Ag₃Cu₂Pd₄ [C2/m] | r2SCAN | ρλ figure of merit along the worst transport axis 12.3 ×10⁻¹⁶ Ω m²
AuRhFe₂ [P4/mmm] | r2SCAN | ρλ figure of merit along the worst transport axis 9.35 ×10⁻¹⁶ Ω m² | degree of transport spin polarisation 36 %
Al₁₂PdMg₁₆ [R3m] | r2SCAN | ρλ figure of merit along the worst transport axis 21.1 ×10⁻¹⁶ Ω m²
Ca2Cu15Zn2 [R-3m] | r2SCAN | ρλ figure of merit along the worst transport axis 12.0 ×10⁻¹⁶ Ω m²
ZnV₆ [R3̄] | r2SCAN | ρλ figure of merit along the worst transport axis 20.2 ×10⁻¹⁶ Ω m²
PtCoY₂ [Pmc2₁] | r2SCAN | ρλ figure of merit along the worst transport axis 67.1 ×10⁻¹⁶ Ω m²
Ga₂ZnBa₅ [I4/mcm] | r2SCAN | ρλ figure of merit along the worst transport axis 62.9 ×10⁻¹⁶ Ω m² | degree of transport spin polarisation 34 %
Pt₃Rh₃Sc₂ [Pmmm] | r2SCAN | ρλ figure of merit along the worst transport axis 9.35 ×10⁻¹⁶ Ω m²
SnTiScC [P3̄m1] | r2SCAN | ρλ figure of merit along the worst transport axis 43.7 ×10⁻¹⁶ Ω m²
AmFrTe₂ [R3̄m] | r2SCAN+rVV10 | ρλ figure of merit along the worst transport axis 198 ×10⁻¹⁶ Ω m² | degree of transport spin polarisation 100 %
CuScP₂ [Fmm2] | r2SCAN | ρλ figure of merit along the worst transport axis 96.1 ×10⁻¹⁶ Ω m²
In₃CuPt₂Sc₃ [P6̄2m] | r2SCAN | ρλ figure of merit along the worst transport axis 33.9 ×10⁻¹⁶ Ω m²